DFT results

Li3LuO3 (P21/m, #11)
functional: DD-r²SCANH with spin-orbit coupling
calculated VBM–CBM gap: 7.85 eV